First-principles data

| Crystal | Space group | Theory | Result |
|---|---|---|---|
| Fe9Si | Cmmm, No. 65 | DFT (PBE) | E_form -0.10 eV atom⁻¹ |
| Y3Ir4Ga4 | Immm, No. 71 | r2SCAN meta-GGA | magnetization M 0.00 μ_B/atom |